First-principles data

amorphous InGaZnO4 of low density (4.75 g/cm³), O atom (bonded to 1 In, 1 Ga and 1 Zn; 2.81 Å from the defect) at an O vacancy holding one H (charge -1; as H on metal; the missing O was bonded to 2 In and 1 Ga; nearest metals Ga at 1.7 Å, In at 2.6 Å, Ga at 3.2 Å, Zn at 3.3 Å and In at 3.5 Å) by DFT (r2SCAN) (remark: not checked against measurements; a learned potential made the glass; it may ionize in a larger cell; metals trap two of the electrons, and in HSE06 such forms are almost never as stable as charge +1; without the cell's charged background, about 0.2 eV higher per unit of positive charge; with the core hole its sign may differ) => initial-state O 1s core-level binding energy shift relative to the O average in the defect-free film 0.49 eV, O 1s binding energy shift in the initial-state approximation, relative to the same atom without the defect -0.02 eV